ordered Ge₀.₂₅Si₀.₇₅ in P3m1, No. 156, (112̄0) surface, H-passivated thin film, t = 7.8 Å | DFT-PBE | ionization potential (IP) 4.85 eV
CsKSe₃ (cesium potassium selenide) in Cmc2₁, No. 36 | DFT (LDA) | cell volume per atom 30.4 Å³ per atom
Ge9Si in Cm, Sb substituting for Ge (site 3 of 9), 1 in 27 | DFT (LDA) | unit-cell edge length a 6.942 Å | lattice parameter b 4.005 Å | c lattice constant 16.36 Å | mean dopant–neighbour distance over the 4 closest atoms 2.617 Å | relative change in mean atomic volume 2.273 %
Ta₂NbN₃ (tantalum niobium nitride) in P3, No. 143, Vac(Nb)[0] center (6-fold site), 36 atoms per supercell, pure elements as reference | DFT-r2SCAN | defect formation enthalpy ΔHf 4.01 eV
TaN (tantalum nitride) in P6̄m2, No. 187, Bᵢ[0] center, 36-atom simulation cell, -2.4% equibiaxial strain parallel to (0001) | DFT-PBEsol | DOS within ~0.4 eV of EF 0.202 states/eV per atom
chalcopyrite CdGeAs2 in I-42d | DFT (LDA) | bulk elastic modulus 65 GPa [experiment: bulk modulus 69.7 GPa]
WSTe in P6̄m2, No. 187, Bi(Te) center, on 1 of 8 sublattice sites | DFT-r2SCAN (remark: doubtful: it includes the strain energy of another functional's geometry) | substitution energy 1.34 eV
Cu₃Bi₂ intermetallic in P3̄m1, No. 164, isolated sheet, 2-layer stack | WC (remark: doubtful) | DOS within ~0.2 eV of EF 0.396 states/eV per atom